Simulation summary

1. YRu (Pm-3m), -2.25% uniaxial strain along [111], other dimensions held: DFT-r2SCAN mean distance to the nearest neighbour 2.872 Å, shortest distance from Y to its first shell of neighbours 2.872 Å, longest distance from Y to its first shell of neighbours 2.931 Å
2. GaAlTe2 (I4/mcm), on the lattice of GaAlSe2: DFT-r2SCAN mean distance to the nearest neighbour 2.704 Å, mean distance from the Te site to its 2 nearest neighbours 2.573 Å
3. rhombohedral Co6Hf7 (R-3m, No. 166), constrained to the Nb7Co6 lattice: DFT-r2SCAN mean distance to the nearest neighbour 2.539 Å, mean distance from the Hf site to its first shell of neighbours 2.831 Å
4. tetragonal Ca2CrO4 (I4/mmm, No. 139), +3% shear, axes [110] and [001]: DFT-r2SCAN mean distance to the nearest neighbour 2.002 Å, shortest distance from Cr to its first shell of neighbours 1.846 Å, longest distance from Cr to its first shell of neighbours 1.969 Å
5. tetragonal FePdSc4 (P4/mmm, No. 123), constrained to the Sc4FeCo lattice: DFT-PBEsol mean distance to the nearest neighbour 2.693 Å, mean distance from the Pd site to its 8 nearest neighbours 2.762 Å
6. tetragonal AlCoIr6 (P4/mmm, No. 123), constrained to the CoCu6Al lattice: DFT-PBEsol mean distance to the nearest neighbour 2.511 Å, mean distance from the Ir site to its 12 nearest neighbours 2.534 Å
7. Hf2Ti2Mn3Ir (Pmmm), +1.6% biaxial strain in the (100) plane, other dimensions held: DFT-PBEsol mean distance to the nearest neighbour 2.659 Å, shortest distance from Mn to its first shell of neighbours 2.619 Å, longest distance from Mn to its first shell of neighbours 2.694 Å
8. C4H9NO2Se (P-1), on the lattice of C4H9NO2S: HSE06+D3 mean distance to the nearest neighbour 1.152 Å, mean distance from the Se site to its first shell of neighbours 1.466 Å